{"formula": "CoNi3SiGe", "sg": "P3m1, no. 156", "xc": "DFT-r2SCAN", "mean density of states in a window of roughly ±0.2 eV centred on E_F [states/eV per atom]": 0.558}
{"formula": "GaSe", "sg": "Pnnm, no. 58", "xc": "GW (G₀W₀@r2SCAN)", "calculated band gap E_g [eV]": 1.9, "expt.": "GaSe (phase not stated): band gap = 2.13 eV (0 K)"}
{"formula": "Fe6TlGe", "sg": "P4/mmm, no. 123", "xc": "PET-OMat-S (machine-learned potential)", "E_form [eV/atom]": 0.2}
{"formula": "Hf8In", "sg": "I4/mmm, no. 139", "xc": "DFT-PBEsol", "mean atomic volume [Å³/atom]": 21}
{"formula": "TaIr2Co", "sg": "Amm2, no. 38", "case": "lattice parameters set to MoIr2Co values", "xc": "DFT-PBEsol", "Debye temperature from elastic constants [K]": 441.9}
{"formula": "Cr2Au5Si", "sg": "Pbam, no. 55", "xc": "optB86b-vdW", "remark": "not the ground state", "calculated band gap E_g [eV]": 0.0}
{"formula": "AgMnO2", "sg": "P-1", "xc": "DFT-HSE06", "largest atomic spin magnetic moment [μ_B]": 3.281}
{"formula": "rock-salt InAs", "sg": "Fm-3m, no. 225", "case": "lattice parameters set to InP values", "xc": "DFT-HSE06", "calculated band gap E_g [eV]": 0.0, "expt.": "unstrained InAs (zinc blende, F-43m): band gap = 0.36 eV"}